Simulation summary

TaRb3O4 in Cmc21, No. 36 was studied in r²SCAN+rVV10, where its volume equals 22.0 Å³/atom.

NaYTe2O6 in P21/c, No. 14 was studied in r2SCAN, where its volume equals 15.3 Å³/atom.